First-principles data

The reaction Al(CH3CN)* + CH3CN(g) → Al(CH3CN)2* at the added Al atom (originally bonded to 5 F) on α-AlF3(01-12) with one added AlF3 unit (1.92 nm² cell) was studied in ωB97M-V//r2SCAN+rVV10 (remark: not checked against measurements; a state may be metastable), where its reaction energy of the ligand's uptake equals -1.64 eV.